Computed values

Compound	Space group	Functional	Result	experiment
sodium barium orthovanadate	#156	HSE	calculated minimum direct energy gap 5.46 eV	-
iron(II) tungstate	#7	r2SCAN+U	crystal density 6.67 g cm⁻³; energy above the lowest-energy combination of other phases 66 meV/atom	FeWO4 (ferberite, P2/c): density = 7.51 g/cm³
BaCrF7V	#5	r²SCAN	calculated band gap Eg 0.50 eV	-
AuCl3Li2	#166	r2SCAN+rVV10	E_f -1.50 eV/atom	-
yttrium digermanate	#12	GGA-PBE	crystal density 4.54 g cm⁻³; energy above the lowest-energy combination of other phases -35 meV/atom; cohesive energy Ec 6.02 eV/atom	-
CaTi(BO3)2	R-3	r2SCAN+rVV10	bulk modulus B 137 GPa	-
Pd3P	Pnma	r²SCAN	E_f -0.51 eV/atom	-
BiPbRb	#20	r²SCAN	E_f -0.39 eV/atom	-
BiLaO8V2	#119	HSE	calculated band gap Eg 4.43 eV	-
K4Na2S3	#40	HSE	calculated minimum direct energy gap 3.25 eV	-
europium orthoborate	#167	r²SCAN	E_f -2.96 eV/atom	-
B2BeO7Y2	#113	a learned potential, on a structure that the potential relaxed and DFT didn't	V_MLIP (MLIP-relaxed geometry, not DFT-relaxed) 9.56 Å³/atom; MLIP formation energy (MLIP-relaxed structure, no DFT relaxation) -3.438 eV/atom; MLP-predicted formation energy with respect to competing phases for a structure relaxed by the MLP only, without DFT 17 meV/atom	-